Calculated properties

With r2SCAN with semicore states, we obtain for an O atom (bonded to 2 In, 1 Ga and 1 Zn at 1.97 to 2.19 Å) in non-crystalline In–Ga–Zn oxide with [In]:[Ga]:[Zn] = 3:2:1 (defect-free, quenched sample 6) (remark: such values missed their lab check; a learned potential made the glass) a ¹⁷O NMR quadrupolar coupling parameter C_Q of 1.78 MHz. With HSE, we obtain for niobium substituting for hafnium near the interface of amorphous HfO2 on amorphous SiO2 (0.2 Å into the amorphous HfO2 from interface 2, at a site bonded to 7 O) (remark: one site in one model; not converged with the cell's size; this method missed its lab check; includes rebonding) a vertical transition level relative to the a-HfO2 valence band maximum, q = 0 → -1 of 5.49 eV, an ionic relaxation energy in charge state -1 after a vertical transition from charge state 0 of 1.39 eV, a vertical transition level relative to the a-HfO2 valence band maximum, q = -1 → 0 of 2.59 eV, an ionic relaxation energy in charge state 0 after a vertical transition from charge state -1 of 1.51 eV and a configuration coordinate displacement ΔQ for the 0/-1 transition of 22.0 amu^½ Å. With PBEsol ΔSCF on r2SCAN+rVV10 geometries, we obtain for a surface F atom (bonded to 2 Hf, and to Hf of the adsorbate; 0.1 Å above the adsorbate-free surface's top heavy atom) beside intact adsorbed Hf(NMe2)4 on fluorinated (001) surface of monoclinic HfO2 with a bridging F coverage of 7.6 nm⁻² (coverage 0.95 per nm²) (remark: its lab check passed, but had no case like this; one of several forms of this termination; the surface is metastable, as it has a lower form) a F 1s BE (vs. E_vac of the adsorbate-free surface, one-point calibration to experiment) of 691.27 eV. Calculations on the etch step (*O)2SiF2 + HF(g) + HF(g) → (*O)SiF3 + *OH + HF(g) (HF breaking the Si-O back bond, with a second HF as the proton's relay; once the site has reacted with 1 HF) on α-quartz SiO2(10-10) with 7.6 vicinal silanols per nm² (1.31 nm² cell) with transition-state theory on HSE06-D3(BJ)//r2SCAN+rVV10 with a CCSD(T) cluster correction (remark: r2SCAN+rVV10 missed its lab check on barriers; a higher saddle may lie on the way) yield a log10 of the elementary-step rate constant in s⁻¹ from the adsorbed state at T = 25 °C of -22.7, a log10 of the elementary-step rate constant in s⁻¹ from the adsorbed state at T = 250 °C of -8.4 and a log10 of the elementary-step rate constant in s⁻¹ from the adsorbed state at T = 600 °C of -0.8. Calculations on one N atom on free-standing monolayer 1H-WS2 lacking two S atoms, one from each face and as near each other as possible with rev-vdW-DF2 on r2SCAN+rVV10 geometries (remark: r2SCAN+rVV10 missed the one such barrier measured; bonds of the sheet break open; only between two bound sites, not for getting free; leaving the opening costs more; partly strain, at r2SCAN+rVV10's lattice constant) yield a penetration barrier through the sheet from the landing site of 0.37 eV. Calculations on gaseous n-C5H12 (name: pentane) with binary-encounter-Bethe (BEB) theory on G0W0 levels//ωB97X-D3(BJ) (remark: not checked against measurements) yield a total electron impact ionisation cross-section at 100 eV of 14.5 Å², a total electron impact ionisation cross-section at 200 eV of 11.4 Å², a total electron impact ionisation cross-section at 500 eV of 6.61 Å² and a total electron impact ionisation cross-section at 1000 eV of 3.99 Å². With r²SCAN, we obtain for (111) cleavage through a layer of substitutional Ir on Co sites in CoSi2 (space group Fm-3m) (fluorite-type structure, 2.05 Ir per nm² or 1 per 4 primitive cells of the plane, neutral cell, cut between atomic planes 1.53 Å apart, with Si outermost on both sides, with Ir in the crystal before cleaving) a Bader charge on Ir of -2.59 e, a d_min(Ir-Si) of 2.417 Å and a sheet-normal dilatation of 0.07 Å. With r²SCAN, we obtain for the As–vacancy complex (As(P)–V(P)) in GaP (in the lowest form on its migration path) (remark: a rival form or path lies close; not checked against measurements) an Ω_rel for q = -1 with EF at the valence-band maximum of -16.0 Å3 and a relaxation volume for q = -1, EF at the CBM of -13.0 Å3. With r2SCAN+rVV10, we obtain for the etch step *NH + HBr(g) → Br (on 3 Mo) + *NH-H (HBr splitting its H-Br bond; once the site has reacted with 1 HBr) on clean β-Mo2N(001) (1.44 nm² cell) (remark: not checked against measurements; a barrierless path may exist; a higher saddle may lie on the way; a lower path may exist; r2SCAN+rVV10's magnetism here may be an artefact; the saddle covers only a later part of the step; the saddle covers only part of the step; the surface is metastable, as it has a lower form) a reverse activation barrier, Ea,rev of 0.85 eV. With LAK on r2SCAN geometries, we obtain for an In atom (bonded to 6 O; 3.63 Å from the defect) at an O vacancy (charge +2; the missing O was bonded to 2 In and 2 Ga; nearest metals Ga at 2.3 Å, In at 2.4 Å, Ga at 2.4 Å, In at 2.4 Å and Ga at 3.3 Å) in amorphous oxide of In and Ga in the atomic ratio 1:2 (remark: such values missed their lab check, which had only other elements; a learned potential made the glass) a ¹¹⁵In quadrupolar coupling constant C_Q of -322 MHz. Calculations on Ge on Te's site in ZnTe (space group F-43m) (charge -2, no free-carrier scattering, 1e20 defects/cm³) with HSE06 (partly with r2SCAN force constants) + T-matrix and Boltzmann transport (remark: the same calculation in r2SCAN missed its lab check on dopants that give free carriers; the defect's scattering is probably a little low; the change in the bonds probably reaches beyond the atoms calculated) yield a mean phonon-defect scattering rate τ⁻¹ at a frequency of 0.5 THz of 0.049 ns⁻¹, a mean phonon-defect scattering rate τ⁻¹ at a frequency of 1 THz of 1.3 ns⁻¹, a mean phonon-defect scattering rate τ⁻¹ at a frequency of 1.5 THz of 44 ns⁻¹ and a mean phonon-defect scattering rate τ⁻¹ at a frequency of 2 THz of 31 ns⁻¹. Calculations on an ordered monolayer of the phosphonic acid C11H23O3P (R-PO(OH)2 → RPO3H* + ½ H2, R = undec-10-enyl) on clean Au(111) (3.43 molecules per nm², 1 per cell) with rev-vdW-DF2 (remark: this kind of calculation missed its lab check; without the herringbone reconstruction) yield a film thickness from the topmost atom of the uncoated substrate to the topmost atom of the monolayer, ignoring hydrogen of 11.7 Å. With PBEsol on r2SCAN geometries, we obtain for Ag at an Ta site in a-TaC (mean over sites) (remark: not checked against measurements; a learned potential made the glass; some hops differ from the host atom's; only 2 sites gave a value; sites were chosen for an easy hop of the host's atom) a binding energy of the solute–V_Ta pair at neighbouring sites (positive = bound) of 0.04 eV. Calculations on a Zn atom (bonded to 4 O; 3.85 Å from the defect) at interstitial H (charge -1; as a hydroxyl; nearest metals Zn at 2.5 Å, In at 2.5 Å, Zn at 2.5 Å, In at 2.9 Å and Zn at 3.1 Å) in amorphous oxide of In and Zn in the atomic ratio 2:1 with r²SCAN (remark: not checked against measurements; a learned potential made the glass; it may ionize in a larger cell; metals trap two of the electrons, and in HSE06 such forms are almost never as stable as charge +1; without the cell's charged background, about 0.2 eV higher per unit of positive charge; with the core hole its sign may differ) yield an initial-state Zn 1s core-level shift (CLS) from the mean Zn binding energy in the defect-free film of 0.47 eV and an initial-state Zn 1s core-level binding energy shift relative to the same atom in the defect-free structure of 0.06 eV. Calculations on the recoil ejection of SiH from the surface of H-passivated 2×1 Si(100) surface with each dimer atom capped by a single H (kick 50° from the outward normal at a random open azimuth to the group SiH as a whole, which has 3 Si-Si bonds to the surface and whose Si lies 1.39 Å below the highest atom, 1.18 nm² cell at 0 K, one trajectory after a recoil of 10.14 eV, the departing fragment being the kicked atoms with any ligands that hung on them, less any that have broken away) with r2SCAN molecular dynamics yield a fragment rise at 155.13 fs of 3.50 Å and a fragment rise at 259.48 fs of 4.00 Å. With RPBE//r2SCAN+rVV10, we obtain for the reaction N2H4 → NHNH2* + H* (dissociative adsorption) on clean (100) surface of TiN (1.16 nm² cell) (remark: not checked against measurements; its electronic state is in doubt) a binding energy before reaction (negative if bound) of -0.27 eV, a reaction energy from separated reactants to product of 0.49 eV and an E(product, best site found) − E(separated reactants) of -0.01 eV. Calculations on substitutionally Se-doped InAlP2 (P-4m2, 1.56% of P sites, 3.4×10²⁰ cm⁻³) (ordered alloy, periodic array of neutral dopants, at the undoped r2SCAN lattice, no spin-orbit coupling) with LAK on r2SCAN geometries (remark: not checked against measurements) yield an energy shift of the top of the valence band on doping, with the cores of the host atoms lined up of -0.023 eV, a remaining spectral weight at the top of the valence band of 98 %, a fraction of the valence band edge state on selenium of 0.5 %, a dopant-induced CB edge shift (host-core reference) of -0.036 eV, a Bloch character retained by the conduction band edge of 93 % and a Se contribution to the conduction band minimum of 2.2 %. Calculations on the TiSi(210) slab with one Hf atom substituted at the Ti site 0.8 Å below its Si/Ti-terminated surface (axes b < c < a) with BEEF-vdW on rescaled rev-vdW-DF2 geometries (remark: the same calculation in rev-vdW-DF2 missed its lab check on pure metals) yield an E_sub (Hf replacing Ti, solid Hf and Ti as references) of 0.02 eV and an E_seg (vs. equivalent site 5.1 Å deep, negative when this site is preferred) of -0.08 eV. Calculations on an O vacancy holding one H (charge 0; as H on metal; the missing O was bonded to 1 In, 1 Ga and 2 Zn; nearest metals Ga at 2.0 Å, Zn at 2.2 Å, In at 2.3 Å, Zn at 2.4 Å and In at 3.5 Å) in a-InGaZnO4 with LAK on r2SCAN geometries (remark: not checked against measurements; a learned potential made the glass; it may ionize in a larger cell; this form is never the stable one in HSE06) yield a standard deviation σ of the entire In, Ga and H hyperfine pattern in ESR of 141.7 mT, a second-moment width √M2 of the full In, Ga and H ESR hyperfine envelope omitting the nucleus with the largest share of M2 of 20.0 mT and a fractional spin participation ratio in a supercell of approximately 170 atoms of 0.026. With optB88-vdW//rev-vdW-DF2, we obtain for the reaction Si2Cl6* → 2 SiCl3* on Si-terminated TaSi2(10-12) precovered with 7.9 Cl per nm² (1.53 nm² cell) (remark: the same calculation in rev-vdW-DF2 missed its lab check on clean surfaces' barriers; the surface itself rearranges; the layer rearranges into a lower form than its reference; an adsorbed state may be short-lived; the barrier may be too high, as the path starts above the reactants' lowest state; counts from the reactant's rearranged layer; the top may be too high, as its layer is in a higher form than the reactant's; may include a further rebuilding of the surface; DFT didn't follow the whole path) a transition-state energy relative to the adsorbed reactant of 2.64 eV. With HISS, we obtain for a substitutional fluorine impurity (F_O) in an amorphous oxide of Ga and Zn in the atomic ratio 5:1 (at an O site originally bonded to Ga at 1.81 Å, Ga at 1.92 Å, Zn at 2.02 Å) (remark: a learned potential made the glass; not checked against measurements; one site in one model) a Fermi level, counted upwards from the conduction band minimum, at which the ion takes two electrons and parts into a neutral O vacancy and a distant ion (charge +1) of -0.27 eV. With PBE0-D4//rev-vdW-DF2, we obtain for solid Re(C12H21N2)O3 (C12H21N2 has SMILES Cc1c(C(C)(C)C)n[n-]c1C(C)(C)C) (molecular crystal, space group P21/c, 4 formula units per primitive cell) (remark: the same calculation in rev-vdW-DF2 missed its lab check on differences between like compounds) an electronic sublimation energy (no vibrational corrections) of 119.1 kJ mol⁻¹, a ΔH_sub(298 K) estimated as ΔE_static − 2RT of 114.1 kJ mol⁻¹ and a DFT-D4 dispersion term in the electronic sublimation energy of 114.0 kJ mol⁻¹. With HSE06 on r2SCAN geometries, we obtain for a Ga atom (neighbours O at 1.83, 1.84 and 1.86 Å; H at 1.54 Å; nearest metal In at 2.94 Å; 1.54 Å from the defect) at an O vacancy with one H 3.4 Å away (charge -1; as H on metal; the missing O was bonded to 2 In, 1 Ga and 1 Zn; the metals nearest to the vacant site are In at 1.9 Å, In at 1.9 Å, In at 2.5 Å, Zn at 2.5 Å and Ga at 3.3 Å) in amorphous In-Ga-Zn oxide (In:Ga:Zn = 3:1:1) (remark: such values missed their lab check; a learned potential made the glass; metals trap two of the electrons, and in HSE06 such forms are almost never as stable as charge +1; the sign means little, as η is near 1) a ⁷¹Ga quadrupole coupling C_Q (eQV_zz/h) of 19.1 MHz and a quadrupolar asymmetry parameter ηQ of 0.89. Calculations on the reaction Si-C + CH3OH → Si-OCH3 + H-C of one molecule with one Si-C bond in organosilicate glass (SiCOH) with 25% of its bridges as Si-CH2-Si (Si32C16O48H32 model) (at one 1.86 Å bond picked for a low transition state, with the attacked Si bonded to 3 O and 1 C, and the leaving C to 2 H and 2 Si at angles of 108°, 111° and 114° to the bond) with r2SCAN+rVV10 (remark: barely checked against measurements; the glass is a bond-switching model; probably about 0.2 eV too low, to judge by coupled cluster on molecules) yield a TS energy (relative to the isolated molecule and bare glass) of 1.43 eV and an activation energy relative to the molecule's lowest-energy state next to the bond of 1.92 eV.